With PBEsol, we obtain for Mo at the Σ7 (21-30)[0001] symmetric tilt grain boundary in hcp Ru (one solute atom per 0.61 nm²) (remark: the same calculation in r2SCAN missed its lab check) a solute binding energy at the most stable site relative to a substitutional site in bulk Ru, negative if bound of -0.47 eV.
Calculations on Mg at the coincidence interface of Ru(0001) with β-Si3N4(0001) (most stable interstitial site, one solute atom per 1.58 nm², matched at 25:3 surface cells, rotated by 30°, Si3N4 strained by 2.6% and 2.6%) with r2SCAN (remark: not checked against measurements; an idealized interface, with no sites tried inside the Si3N4) yield a segregation energy relative to a substitutional site in bulk Ru (negative = favorable segregation) of -2.02 eV.
Calculations on Mn at the Ru(0001)/TiN(111) coincidence interface with N-terminated TiN (Ru-site substitutional solute 0.8 Å off the interface plane, 1 solute per 1.01 nm², 16:13 surface-cell ratio, 13.9° in-plane rotation, TiN under 0.3% and 0.3% strain) with r2SCAN (remark: not checked against measurements; an idealized interface, with no sites tried inside the TiN) yield a segregation energy relative to a substitutional site in bulk Ru (negative = favorable segregation) of -1.06 eV.
Calculations on Ta impurity at the Ru(0001)/Ti(0001) CSL interface (substituting on the most compressed Ru site, one solute atom per 1.01 nm², matched at 16:13 surface cells, rotated by 13.9°, Ti strained by 2.2% and 2.2%) with r2SCAN (remark: not checked against measurements; an idealized interface, with no sites tried inside the Ti) yield a segregation energy relative to a substitutional site in bulk Ru (negative = favorable segregation) of 0.02 eV.
Calculations on Cu at the coincidence interface of Ru(0001) with N-terminated WC-type TaN(0001) (substituting for Ru 1.0 Å from the interface plane, one solute atom per 1.01 nm², matched at 16:13 surface cells, rotated by 13.9°, TaN strained by 2.2% and 2.2%) with r2SCAN (remark: not checked against measurements; an idealized interface, with no sites tried inside the TaN) yield a segregation energy relative to a substitutional site in bulk Ru (negative = favorable segregation) of -0.22 eV.
Calculations on Co-doped Ru(0001)/bcc Ta(110) coincidence interface (A = 0.76 nm² per solute, coincidence lattice of 6:5 surface meshes, azimuthal rotation 19.5°, Ta strained by 0.2% and -1.8%) with RPBE (remark: not checked against measurements; an idealized interface, with no sites tried inside the Ta) yield a solute binding energy at the most stable site relative to a substitutional site in bulk Ru, negative if bound of -0.21 eV.
Calculations on Si at the coincidence interface of Ru(0001) with Si-terminated 3C-SiC(111) (A = 0.76 nm² per solute, coincidence lattice of 4:3 surface meshes, azimuthal rotation 30°, SiC strained by 1.4% and 1.4%) with PBEsol (remark: not checked against measurements; an idealized interface, with no sites tried inside the SiC) yield a solute binding energy at the most stable site relative to a substitutional site in bulk Ru, negative if bound of -0.39 eV.